First-principles data

[r2SCAN meta-GGA] CaNiPdGa2 [I-4m2]: minimum Ni–Ga interatomic distance = 2.44 Å, minimum Pd–Ga interatomic distance = 2.44 Å, minimum Ca–Ga interatomic distance = 3.16 Å
[r2SCAN meta-GGA] AgNiSr2 [Amm2]: minimum Ni–Ag interatomic distance = 2.61 Å, minimum Sr–Ni interatomic distance = 3.18 Å, minimum Sr–Ag interatomic distance = 3.19 Å
[r2SCAN+rVV10] CuYBaTe2Se [Cmcm]: minimum Cu–Se interatomic distance = 2.54 Å, minimum Cu–Te interatomic distance = 2.62 Å, minimum Y–Se interatomic distance = 2.86 Å, minimum Ba–Se interatomic distance = 3.29 Å
[r2SCAN meta-GGA] Mg3Pd12Ag [P4/mmm]: minimum Mg–Pd interatomic distance = 2.77 Å, distance between nearest palladium atoms = 2.77 Å, minimum Pd–Ag interatomic distance = 2.78 Å